Simulation summary

r²SCAN ΔSCF on HSE06 geometries predicts that an O atom (bonded to 1 Ga at 1.84 Å and 2 In at 2.04 to 2.15 Å; 0.6 Å into the amorphous InGaZnO4 from the interface) in a stack of a-SiO2/a-InGaZnO4 stack (model 2) (remark: atoms' shifts narrowly missed their lab check; one small model of the interface) has a core-level O 1s binding-energy shift (relative to the mean line inside the amorphous InGaZnO4) of 0.02 eV.
HSE06 predicts that a vacancy of N in β-Si3N4 (P63/m) (charge 0, spin 1/2, on the N site with 3 Si at a mean 1.73 Å, about Cs symmetry, nucleus: Si with 3 N at 1.73 to 1.74 Å, with the most spin) (remark: the isotropic part lacks core polarization) has an isotropic ²⁹Si hyperfine coupling a of -796 MHz and an axial ²⁹Si hyperfine coupling b (A∥ = a + 2b) of -49.5 MHz.